Simulation summary

| Formula | Functional | Remark | ΔH‡_298 (single step) [kJ/mol] |
|---|---|---|---|
| the gas-phase reaction SiBr3N(CH3)2 → CH3NCH2 + SiHBr3 | ωB97M-V//PBE0-D3(BJ) | this method missed its lab check on main-group barriers | 309.3 |